Simulation summary

[PBEsol on HSE06 geometries] h-BN in P63/mmc, C on B's site, at the measured lattice, charge 0, spin 1/2, about C3v symmetry, nucleus: B with 3 N at 1.44 to 1.45 Å, 3.54 Å from the atom with the most spin, mean of 3 alike: isotropic hyperfine parameter a for ¹¹B = 0.04 MHz, dipolar hyperfine coupling T of ¹¹B (A∥ = a_iso + 2T) = 0.48 MHz, CQ(¹¹B) = 3.44 MHz, net unpaired spin inside the atomic Voronoi polyhedron = 0.002 electrons